[DFT (PBEsol)] α-O3Ti2, (0001) face, slab thickness = 9.3 Å: mean nearest-neighbour distance = 1.927 Å, height difference between the highest and lowest nuclei in the film = 7.909 Å, closest atom–atom distance = 1.819 Å
[DFT (PBEsol)] orthorhombic Ga2GeMgN4 [Pmm2, orthorhombic], In substitutional on Ge (In_Ge), biaxially strained by +2% in the ordered crystal's own (001) plane, 1 out of 4: lattice constant a = 3.248 Å, lattice parameter b = 6.614 Å, length of lattice vector c = 4.495 Å, avg. dopant–NN distance (4 neighbors) = 2.123 Å, volume change per atom = 2.182 %
[revPBE] La4HfZr3O14 [R-3m]: theoretical energy band gap = 4.1 eV
[PBE0@PBE] CaCdF4 [P4/mmm], (101) surface, 12.7 Å film: electron affinity χ = 3.1 eV
[DFT (PBEsol)] trigonal K3NaO8SeTe [P3m1, trigonal]: V/N = 17 Å3/atom
[DFT (PBE)] rock-salt GdSb: magnetic moment per atom = 3.5 μB/atom
[DFT (PBEsol)] rhombohedral ordered Sc0.75Al0.25N [R-3m, rhombohedral], neutral vacant Al site (Va_Al), 32 atoms/cell (remark: doubtful: the moment doesn't fit the electron count, so bands are partly filled on this k-mesh): total spin moment per cell = 0.843 Bohr magnetons, maximum spin magnetic moment on a single atom = 0.113 Bohr magnetons
[DFT (r2SCAN)] YAlO3 [Imma], Zr substituting for Y, 1 in 8: total spin moment per cell = 1 Bohr magnetons, maximum spin magnetic moment on a single atom = 0.670 Bohr magnetons
[HSE06@PBE] InAlO3 [C2/m]: theoretical energy band gap = 4.0 eV
[DFT (PBEsol)] wolframite-type O4WZn, (001) face, slab thickness = 12.3 Å: electron affinity χ = 5.0 eV
[DFT (r2SCAN)] tetragonal ordered Sc0.5Al0.5N [P4/mmm, tetragonal], neutral vacant N site (Va_N) (next to 2 Al and 4 Sc), vs. pure elements, 32 atoms/cell: formation enthalpy = 4.2 eV
[DFT (r2SCAN)] triclinic As2Ga4InP3 [P1, triclinic] (remark: doubtful: it includes the strain energy of another functional's geometry): excess enthalpy over a mechanical mixture of I-4 InGa4As5 and I-4 InGa4P5 = 2.211 meV atom⁻¹
[rSCAN] ZrSeTe [P-6m2], neutral Te-on-Se antisite, 24-atom cell: mean density of states in a window of roughly ±0.4 eV centred on EF = 0.396 states/eV per atom
[DFT (PBEsol)] orthorhombic Ag2Al2Cu [Immm, orthorhombic], (010) face, slab thickness = 5.9 Å: E_surf = 1.5 J m-2
[DFT (PBE)] rhombohedral ordered In0.4Al0.6Sb [R3m, rhombohedral], (11-20) face, slab thickness = 9.0 Å: E_surf = 0.4 J m-2
[DFT (PBE)] Pb3SnSeTe3 [P4/mmm], (110) surface, 9.7 Å film: theoretical energy band gap = 0.3 eV
[hybrid DFT (HSE06)] IK, (001) thin film, thickness ~10 Å, Cs replacing the outermost K atoms: ionization potential = 5.5 eV
[MACE-MPA-0 (machine-learned potential)] cubic Ga4Mn [Im-3m, cubic], neutral vacant Ga site (Va_Ga), manganese-rich, 30 atoms/cell: formation enthalpy = 1.2 eV
[rVV10] WMo3Se4Te4 [Imm2]: lattice constant a = 3.474 Å, lattice parameter b = 27.67 Å, length of lattice vector c = 6.000 Å
[DFT (PBE)] Hf4Co7Ge6 [Im-3m], Zr substituting for Hf, 12.5% Zr: lattice constant a = 7.844 Å, avg. dopant–NN distance (12 neighbors) = 2.807 Å, volume change per atom = 0.211 %
[PET-OMat-S (machine-learned potential)] orthorhombic GaScTe2Zr5 [Amm2, orthorhombic]: B0 = 101 GPa
[DFT (PBE)] hexagonal MoS4Ta [P-6m2, hexagonal], As substitutional on S (As_S) (next to 3 Mo), 1/16 substitution (remark: doubtful): mean density of states in a window of roughly ±0.4 eV centred on EF = 0.461 states/eV per atom
[GW (G0W0 from PBE)] orthorhombic ordered Ge0.5Si0.5O2 [Pmn21, orthorhombic]: theoretical energy band gap = 5.4 eV
[GFN1-xTB (tight binding)] Mo2S5SeW, freestanding sheet (remark: doubtful: the cell and its end members may not have kept one structure): E_mix (reference: Mo3SeS5 and W3SeS5 sheets of the same type) = -3.214 meV atom⁻¹